First-principles data

formula & symmetry & method & vacuum work function [eV] \\
\hline
Pd7InAs2(118) slab & #139 & r2SCAN+rVV10 & 4.92 \\
Ta4C3(101) slab & #12 & DFT (r2SCAN) & 3.83 \\